Computed values

r2SCAN molecular dynamics gives the recoil ejection of F from the surface of Si(100)-(2×1), with one H on each dimer atom, then modified (added HF: 2.5 per nm²) (kick along the outward normal to the F atom, which has 1 F-Si bond to the surface and is outermost, 1.18 nm² cell at 0 K) (remark: not checked against measurements) an outward kinetic energy left to the F3Si once it has escaped (estimated after a recoil of 6.29 eV) of 0.73 eV and an outward kinetic energy left to the F once it has escaped (estimated after a recoil of 9.603 eV) of 0.83 eV.